Simulation summary

formula & case & theory & remark & isotropic ¹¹⁵In hyperfine coupling a [MHz] & axial ¹¹⁵In hyperfine coupling b (A∥ = a + 2b) [MHz] \\
\hline
c-indium(III) oxide & complex of an Al-on-In substitution and a Mg-on-In substitution, charge 0, spin 1/2, on the In site with 6 O at a mean 2.18 Å and the In site with 6 O at a mean 2.19 Å, about C1 symmetry, nucleus: In with 6 O at 2.10 to 2.26 Å, 3.93 Å from the atom with the most spin & PBEsol on HSE06 geometries & a lower, rearranged state exists; the isotropic part lacks core polarization & -40.0 & 0.44 \\